Simulation summary

Crystal & System & Functional & Remark & Change in ionization potential relative to the bare film (from the bulk VBM, averaged over both surfaces) [eV] \\
\hline
freestanding (101)-oriented Hf0.5Zr0.5O2 thin film 8 cation layers thick, cut from the ferroelectric orthorhombic Pca2_1 phase & polar axis c, Hf and Zr in alternate planes, with 4 H2O taken up on each face per 37 Å² cell & one-shot HSE06 on r2SCAN+rVV10 orbitals and geometries & not checked against measurements; it may have no barrier to the lower form; some molecules are loosely bound and turn easily; sensitive to the arrangement of H; only metastable & -1.13 \\
freestanding (111)-oriented ZrO2 thin film 5 cation layers thick, cut from the ferroelectric orthorhombic Pca2_1 phase & polar axis c, with 2 × (O replaced by 2 F) on each face per 46 Å² cell & one-shot HSE06 on r2SCAN+rVV10 orbitals and geometries & not checked against measurements; it may have no barrier to the lower form; only metastable & 1.45 \\
slab model of the monoclinic HfO2 (-101) surface (P21/c, free-standing, 8 cation layers) & with 3 NH3 taken up on each face per 35 Å² cell & one-shot HSE06 on r2SCAN+rVV10 orbitals and geometries & not checked against measurements; some molecules are loosely bound and turn easily; sensitive to the arrangement of H & -2.63 \\